DFT results

formula, case, functional, remark, valence band maximum below the vacuum level [eV]
boron phosphide (BP), two-dimensional crystal, r2SCAN+rVV10, -, 5.3
Sb2SeTe2, two-dimensional crystal, DFT-PBEsol, doubtful, 5.5
PbSb2Te4, two-dimensional crystal, DFT-PBEsol, -, 5.1
Al5Ga3Te4Se4, "sheet, -0.8% biaxial strain in its plane", HSE06@PBE, doubtful, 5.3